Simulation summary

compound & case & theory & remark & final-state contribution to the Hf 4f core-level shift relative to the same atom without the defect [eV] \\
\hline
amorphous HfO2 on amorphous Al2O3 & Hf atom (bonded to 6 O at 1.99 to 2.71 Å; 2.2 Å from the defect's centre; 0.7 Å into the amorphous HfO2 from the interface) at an O vacancy (charge +2; 0.3 Å into the amorphous Al2O3 from the interface) in a stack & PBEsol ΔSCF on HSE06 geometries & atoms' shifts narrowly missed their lab check; one small model of the interface; includes a wider rearrangement of the stack; atoms move off their sites; the defect has rebonded away from its first site; the frozen core made Hf's shifts 21% too large in test molecules & -0.02 \\